Computed values

compound  case  theory  remark  lg K for complex formation at 25 °C
solution-phase equilibrium C$_2$H$_8$N$_2$ + [Ru(C$_2$H$_8$N$_2$)(H$_2$O)$_4$]²⁺ ⇌ [Ru(C$_2$H$_8$N$_2$)$_2$(H$_2$O)$_2$]²⁺ + 2 H$_2$O (solvent: water)  ligand, in any protonation state: ethylenediamine  r2SCAN-D4/SMD//B3LYP-D4 with 12 explicit outer waters  the same calculation in ωB97M-V/SMD missed its lab check; the method's mean absolute error on like measurements is 2.9 log units; a structure keeps a stray imaginary mode  18.5